Calculated properties

monoclinic Cs3RbPd2Te4 [C2] by r2SCAN meta-GGA => average distance d_avg from Cs to the 17 nearest atoms 4.256 Å, average distance d_avg from Rb to the 17 nearest atoms 4.250 Å